Computed values

When Sr2BiSbO6 in R-3 is calculated with MS2, the median energy of optical transitions is 6.876 eV.
We ran r²SCAN+SOC on Ti3Cu2AgS8 in R-3m, no. 166 and found that its ΔE_f is -1.06 eV/atom.